Crystal & Symmetry & Theory & Result \\
\hline
Pt$_{6}$Zn$_{2}$B & No. 225 & r2SCAN meta-GGA & DOS at E$_{F}$ 0.50 per eV per atom \\
Fe$_{13}$Ir$_{3}$ & No. 38 & r2SCAN meta-GGA & DOS at E$_{F}$ 0.41 per eV per atom \\
Sc$_{3}$Ga$_{2}$ & No. 127 & r2SCAN meta-GGA & Drude plasma frequency 2.33 eV; root mean square (RMS) electron velocity on the Fermi surface 2.59 ×10⁵ m/s; ρλ 24.7 ×10⁻¹⁶ Ω m²; lowest plasma frequency ω$_{p}$ 1.85 eV; maximum Drude plasma frequency 3.08 eV; ρλ along the most favorable axis 14.0 ×10⁻¹⁶ Ω m² \\
PbSn$_{5}$Br$_{12}$ & No. 12 & r2SCAN+rVV10 & enthalpy of formation -0.82 eV per atom \\